{"formula": "diamond cubic silicon", "case": "B at a substitutional site neighboring a Na interstitial, charge 0, atom: Na with 1 B at 2.36 Å and 9 Si at 2.48 to 2.77 Å, part of the defect", "xc": "PBEsol ΔSCF on r²SCAN geometries", "remark": "such values missed their lab check, which had only other elements; one k-point can split like atoms by about 0.3 eV", "Na 1s BE shift referenced to the Na_i defect with charge +1 [eV]": -0.57}